DFT results

Within HSE06+D3(BJ), monoclinic arsenic triselenide (P21/c) (under uniaxial strain of -2% in the [001] direction) is found to have a calculated energy band gap of 1.60 eV. Experiment gives unstrained As2Se3 (P21/c) a band gap of 1.85 eV.
BaZnGeSi2 (I-4m2) was studied in r²SCAN+SOC, where its DOS near EF (about ±0.2 eV) equals 0.327 states/eV per atom.
B3 magnesium selenide (biaxially strained by +1.5% in the (001) plane) was studied in DFT-r2SCAN (remark: without LO-TO splitting), where its highest Γ-point phonon frequency equals 271 cm-1.
ReMoS4 (Amm2) was studied in optB88-vdW, where its DOS near EF (about ±0.2 eV) equals 0.564 states/eV per atom.